Simulation summary

| Formula | Space group | Case | Method | Density of states within about 0.4 eV of the Fermi level [states/eV per atom] |
|---|---|---|---|---|
| Mo$_{4}$AlGeC$_{2}$ | P-6m2, hexagonal | - | r2SCAN meta-GGA | 0.566 |
| intermetallic Ca$_{3}$Ag$_{2}$Al$_{9}$ | C2/m, monoclinic | Sn-for-Al substitution (Sn$_{Al}$) (8-fold site), 1 out of 18 | r2SCAN meta-GGA | 0.278 |
| intermetallic Y$_{4}$Ir$_{3}$Cu | P4/mmm, tetragonal | - | r2SCAN meta-GGA | 0.482 |
| Ni$_{3}$Ge$_{2}$ (nickel germanide) | P2/c, monoclinic | - | r2SCAN meta-GGA | 0.479 |